DFT results

Within HSE06, the Ta-C pair (TaHf–CO) in monoclinic hafnium oxide in P2_1/c, No. 14 (charge 0, spin 1/2, on the O site with 4 Hf at a mean 2.20 Å, about C1 symmetry, nucleus: Hf with 6 O at 2.03 to 2.29 Å and 1 C at 2.25 Å, 2.25 Å from the atom with the most spin) (remark: this charge is never the stable one) is found to have a spin-up minus spin-down electron count in the atom's Voronoi cell of 0.023 electrons, a l = 0 projected spin population in the atom's PAW sphere of 0.001 electrons, a N_p↑ − N_p↓ in the atom's PAW sphere of 0.002 electrons and a N_d↑ − N_d↓ in the atom's PAW sphere of 0.014 electrons.

The Te-S pair (TeSi–SSi) in diamond cubic silicon (charge +1, spin 1/2, about Cs symmetry, nucleus: Si with 4 Si at 2.35 to 2.36 Å, 3.87 Å from the atom with the most spin) was studied in HSE06 (remark: probably depends on the cell's size; sensitive to the k-mesh), where its spin-up minus spin-down electron count in the atom's Voronoi cell equals 0.009 electrons, its l = 0 projected spin population in the atom's PAW sphere equals 0.002 electrons and its N_p↑ − N_p↓ in the atom's PAW sphere equals 0.001 electrons.

Within r2SCAN on HSE06 geometries, the Ta-Cl pair (TaZr–ClO) in monoclinic zirconia (charge -1, spin 1/2, on the O site with 3 Zr at a mean 2.09 Å, about C1 symmetry, nucleus: O with 3 Zr at 2.04 to 2.15 Å, 3.44 Å from the atom with the most spin) (remark: this charge is never the stable one) is found to have a spin-up minus spin-down electron count in the atom's Voronoi cell of 0.022 electrons.

Within r2SCAN on HSE06 geometries, Ru incorporated on the Si sublattice (RuSi) in 4H-silicon carbide in P6_3mc, No. 186 (4H polytype, charge -1, spin 1/2, on the hexagonal site of Si, about Cs symmetry, nucleus: C with 4 Si at 1.88 to 1.90 Å, 4.77 Å from the atom with the most spin, mean of 2 alike) is found to have a spin-up minus spin-down electron count in the atom's Voronoi cell of 0.019 electrons.

Substitutional Cr (CrGe) in diamond-cubic germanium (at the measured lattice, charge 0, spin 1, about Td symmetry, nucleus: Ge with 4 Ge at 2.45 Å, 7.97 Å from the atom with the most spin, mean of 12 alike) was studied in r2SCAN on HSE06 geometries (remark: may be spin-contaminated), where its spin-up minus spin-down electron count in the atom's Voronoi cell equals -0.009 electrons.

Within PBEsol on HSE06 geometries, Mg on Si's site next to P on Si's site in beta-Si3N4 in P63/m (charge +1, spin 1, about C1 symmetry, nucleus: Si with 4 N at 1.71 to 1.74 Å, 1.74 Å from the atom with the most spin) is found to have a spin-up minus spin-down electron count in the atom's Voronoi cell of 0.006 electrons.

An Ag interstitial defect (Ag_i) in corundum (alumina) (charge +2, spin 1/2, about Ci symmetry, nucleus: Ag with 6 O at 2.07 to 2.18 Å and 2 Al at 2.30 Å, part of the defect and with the most spin) was studied in HSE06, where its spin-up minus spin-down electron count in the atom's Voronoi cell equals 0.464 electrons, its l = 0 projected spin population in the atom's PAW sphere equals -0.006 electrons, its N_p↑ − N_p↓ in the atom's PAW sphere equals -0.007 electrons and its N_d↑ − N_d↓ in the atom's PAW sphere equals 0.488 electrons.

Within PBEsol on HSE06 geometries, La on Hf's site next to a vacancy of O in HfZrO4 in Pc (polar orthorhombic phase, Hf and Zr in alternate (001) planes, charge -2, spin 1/2, on the O site with 2 Hf and 1 Zr at a mean 2.11 Å, about C1 symmetry, nucleus: Hf with 6 O at 2.06 to 2.27 Å, 3.36 Å from the atom with the most spin) is found to have a spin-up minus spin-down electron count in the atom's Voronoi cell of 0.096 electrons.

The Y-Y pair (YLa–YLa) in hexagonal lanthanum oxide in P-3m1, No. 164 (charge -1, spin 1/2, about C1 symmetry, nucleus: Y with 7 O at 2.23 to 2.78 Å, part of the defect, 7.2 Å from the atom with the most spin) was studied in HSE06 (remark: the defect's images may have set the spin's place), where its spin-up minus spin-down electron count in the atom's Voronoi cell equals 0.001 electrons and its N_d↑ − N_d↓ in the atom's PAW sphere equals 0.001 electrons.

Within HSE06, the H-vacancy pair (H_i–V_P) in zinc-blende indium phosphide (charge +1, spin 1/2, about Cs symmetry, nucleus: P with 4 In at 2.54 to 2.56 Å, 2.56 Å from the atom with the most spin, mean of 2 alike) (remark: this charge is never the stable one) is found to have a spin-up minus spin-down electron count in the atom's Voronoi cell of 0.075 electrons, a l = 0 projected spin population in the atom's PAW sphere of 0.006 electrons, a N_p↑ − N_p↓ in the atom's PAW sphere of 0.034 electrons and a N_d↑ − N_d↓ in the atom's PAW sphere of 0.002 electrons.